DFT results

We ran r²SCAN on an In atom (bonded to 5 O at 2.07 to 2.34 Å) in melt-quenched amorphous InGaZnO$_4$ (quench rate 3 K/ps) (melt-quench model no. 4, without defects) (remark: such values missed their lab check, which had only other elements; a learned potential made the glass) and found that its ¹¹⁵In quadrupolar coupling constant C_Q is 245 MHz and its asymmetry parameter η of the electric field gradient tensor is 0.76.